DFT results

A top Hf atom (originally bonded to 6 F) carrying 1 CF3COO (the surface has 1 F fewer) on HfF4(100) (1.52 nm² cell) was studied in r²SCAN+rVV10, where its Bader charge of the Hf atom equals 2.90 e, its total Bader charge of the ligands equals -0.66 e, its outward displacement of the Hf atom equals -0.03 Å, its length of the Hf atom's shortest bond to the surface equals 2.01 Å and its number of the Hf atom's remaining bonds to the surface equals 5.